Simulation summary

Crystal, Case, Functional, e²qQ/h for ⁶⁹Ga [MHz], net spin within the atom's Voronoi cell [electrons]
wurtzite GaN, "gold replacing gallium (Au_Ga), charge +1, spin 3/2, about C3v symmetry, nucleus: Ga with 4 N at 1.94 to 1.96 Å, 3.23 Å from the atom with the most spin, mean of 3 alike", PBEsol on HSE06 geometries, 10.3, 0.006